First-principles data

A neutral P vacancy (site 2 of 2) in Al4P3As (Amm2) (32-atom cell, from the pure elements) was studied in r2SCAN, where its formation energy equals 4.64 eV.

Within SevenNet-l3i5 (machine-learned potential), a neutral H interstitial in Cd3Zn2S5 (Cm) (30-atom cell, from the pure elements) is found to have a formation energy of 0.83 eV.

Neutral Cu on the Ag site in CuAgAs2S2 (Pmn21) (vs. pure elements, 24 atoms/cell) was studied in PBE, where its formation energy equals -0.24 eV.

Within r2SCAN+D3(BJ), neutral Sn on the Se site in Sn2GeSe6 (P-31m) (vs. pure elements, 27 atoms/cell) (remark: doubtful) is found to have a formation energy of 0.70 eV.